1. α-Al2O3(1-102) after hydroxylation, with 4.1 OH/nm² in terminal and 4.1 OH/nm² in bridging positions, surface Al atom (bonded to 5 O, and to N of the adsorbate; 1.6 Å below the adsorbate-free surface's top heavy atom) beside intact adsorbed pyridine, adsorbate coverage of 0.82 per nm²: r2SCAN ΔSCF on r2SCAN+rVV10 geometries ΔBE(Al 2p3/2) vs. the substrate peak 0.11 eV, initial-state part of BE(Al 2p3/2) − BE(substrate Al 2p3/2) 0.07 eV, final-state component of the Al 2p3/2 CLS (referenced to the substrate line) 0.04 eV
2. clean Cu(111) surface, Al atom (bonded to 3 H and N, and to 3 Cu of the surface) of intact adsorbed AlH3(NEtMe2), adsorbate coverage of 1.14 per nm²: RPBE ΔSCF on r2SCAN+rVV10 geometries (remark: not checked against measurements; at best metastable, as a reacted form is lower) core-level Al 2p3/2 binding-energy shift (relative to Al bonded to 3 H and N in gaseous AlH3(NEtMe2), after adding the adsorbate-free surface's work function) -0.45 eV
3. AlN(0001) with 0.75 ML OH and 0.25 ML H2O together capping every top Al atom, Al atom (bonded to 3 Cl, and to 3 O of the surface) of intact adsorbed AlCl3, adsorbate coverage of 1.00 per nm²: PBEsol ΔSCF on r2SCAN+rVV10 geometries (remark: its lab check passed, but had no case like this; the slab has an unscreened polarization field; the surface is metastable, as it has a lower form; the slab's own field lowers the top's lines by roughly 0.55 eV against the substrate's; a bond of the surface opens) ΔBE(Al 2p3/2) vs. the substrate peak 0.69 eV